Calculated properties

LAK on r2SCAN geometries run on a-GaZnO (Ga:Zn = 2:1), O atom (bonded to 2 Ga and 1 Zn at 1.82 to 2.12 Å), defect-free, quenched sample 5 (remark: such values missed their lab check; a learned potential made the glass; the sign means little, as η is near 1) finished: quadrupole coupling C_Q of ¹⁷O = 4.38 MHz
LAK on r2SCAN geometries run on amorphous multicomponent oxide with In, Ga and Zn cations in a mole ratio of 1:3:2, O atom (bonded to 2 In and 2 Ga; to 2 In and 1 Ga without the defect; 3.13 Å from the defect) at interstitial H (charge +1; as a hydroxyl; nearest metals Zn at 2.3 Å, In at 2.6 Å, Ga at 2.8 Å, Zn at 2.9 Å and Ga at 2.9 Å) (remark: such values missed their lab check; a learned potential made the glass; includes a lasting rearrangement of the glass) finished: quadrupole coupling C_Q of ¹⁷O = 2.04 MHz
LAK on r2SCAN geometries run on amorphous In-Ga-Zn oxide (In:Ga:Zn = 3:2:1), O atom (bonded to 1 In, 1 Ga and 1 Zn at 1.86 to 2.11 Å), defect-free, quenched sample 3 (remark: such values missed their lab check; a learned potential made the glass) finished: quadrupole coupling C_Q of ¹⁷O = 6.40 MHz
LAK on r2SCAN geometries run on a-GaZnO (Ga:Zn = 1:2), O atom (neighbours Zn at 1.95 Å (which has 4 O), Zn at 1.98 Å (4 O), Zn at 2.01 Å (4 O), Zn at 2.02 Å (3 O); 3.26 Å from the defect) at an O vacancy (charge 0; the missing O was bonded to 4 Zn; nearest metals Zn at 1.5 Å, Zn at 1.6 Å, Zn at 1.9 Å, Zn at 2.2 Å and Zn at 3.1 Å) (remark: such values missed their lab check; a learned potential made the glass) finished: quadrupole coupling C_Q of ¹⁷O = 3.23 MHz, field-gradient asymmetry η = 0.86
r2SCAN meta-GGA run on amorphous In-Ga oxide (In:Ga = 1:2), O atom (bonded to 1 In and 2 Ga; 3.36 Å from the defect) at interstitial H (charge -1; as a hydroxyl; nearest metals Ga at 2.4 Å, Ga at 2.5 Å, Ga at 2.8 Å, In at 2.9 Å and In at 3.2 Å) (remark: such values missed their lab check; a learned potential made the glass; metals trap two of the electrons, and in HSE06 such forms are almost never as stable as charge +1; includes a lasting rearrangement of the glass) finished: quadrupole coupling C_Q of ¹⁷O = 4.83 MHz, field-gradient asymmetry η = 0.20
r2SCAN meta-GGA run on a-InZnO (In:Zn = 2:1), O atom (bonded to 2 In and 2 Zn; 3.48 Å from the defect) at two interstitial H from a split H2 (charge 0; as one H on metal and a hydroxyl; the metals nearest to either H are Zn at 1.7 Å, In at 2.1 Å, In at 2.6 Å, In at 2.8 Å and In at 2.9 Å) (remark: such values missed their lab check; a learned potential made the glass) finished: quadrupole coupling C_Q of ¹⁷O = 3.25 MHz, field-gradient asymmetry η = 0.74
LAK on r2SCAN geometries run on amorphous In-Ga-Zn oxide (In:Ga:Zn = 1:3:6), O atom (bonded to 1 Ga and 2 Zn at 1.80 to 1.94 Å), defect-free, quenched sample 7 (remark: such values missed their lab check; a learned potential made the glass) finished: quadrupole coupling C_Q of ¹⁷O = 4.68 MHz
LAK on r2SCAN geometries run on a-InGaO (In:Ga = 1:5), O atom (bonded to 1 In and 2 Ga; 3.19 Å from the defect) at an O vacancy holding one H (charge -1; as H on metal; the missing O was bonded to 1 In and 2 Ga; nearest metals Ga at 1.6 Å, In at 1.7 Å, Ga at 2.2 Å, Ga at 3.3 Å and In at 3.4 Å) (remark: such values missed their lab check; a learned potential made the glass; metals trap two of the electrons, and in HSE06 such forms are almost never as stable as charge +1; includes a lasting rearrangement of the glass; the sign means little, as η is near 1) finished: quadrupole coupling C_Q of ¹⁷O = -5.54 MHz